Within rev-vdW-DF2, a thin film exposing the (100) face of Co2 Pt1 Si2 (around 13 Å in thickness, indices relative to the ordered structure's axes, outermost Co exchanged for Ir) is found to have a WF of 5.12 eV.
Within GGA-PBEsol, a (010)-oriented surface of Cu5 Ru1 Ti6 (Cmm2, orthorhombic) (slab thickness = 13.1 Å) is found to have a WF of 4.28 eV.